## w-AlN, Ge_Al-O_N complex, charge -2, atom: Al with 1 O at 1.78 Å and 3 N at 1.88 Å, 1.8 Å from the defect
PBEsol ΔSCF on r2SCAN geometries results
remark: such values missed their lab check, which had only other elements
Al 2p XPS chemical shift relative to the defect-free host: -0.44 eV